Simulation summary

RPBE//r2SCAN+rVV10 predicts that the reaction Cl(surface) + 1/2 F2(g) → F(surface) + 1/2 Cl2(g) on silicon (100)-(2×1) with a single chlorine on each dimer atom, after 5.1 Cl per nm² are replaced by fluorine (1.18 nm² cell) (remark: r2SCAN+rVV10 missed its lab check on metals) has a mean reaction energy (from zero up to this coverage) of -2.04 eV. r2SCAN+rVV10 gives the reaction S(g) → S(surface) on S-covered Al(110) at a coverage of 13.3 S atoms/nm², starting from the clean surface (0.90 nm² cell) (remark: this method missed its lab check; a rebuilt layer, which a real surface needn't reach) a mean reaction energy (from zero up to this coverage) of -5.12 eV.